DFT results

non-crystalline SiO2 with 4.1 surface OH groups per square nanometer, reaction O-[C3H9Si]* + InMe3 → O-InMe2* + [C3H9Si]Me (InMe3 = trimethylindium) at a full inhibitor layer of (dimethylamino)trimethylsilane (bound by SiMe3(NMe2) + H* → SiC3H9* + C2H7N; 2.8 per nm²), less one molecule per cell,, 1.45 nm² surface unit cell by r2SCAN+rVV10 (remark: one patch of a glass that a learned potential made; the slab has a lower form) -> atoms-in-molecules (AIM) charge of the reacting O atom at the transition state -1.60 e, atoms-in-molecules (AIM) charge of the reacting Si atom at the transition state 2.94 e, atoms-in-molecules (AIM) charge of the reacting In atom at the transition state 1.41 e, atoms-in-molecules (AIM) charge of the reacting C atom at the transition state -0.65 e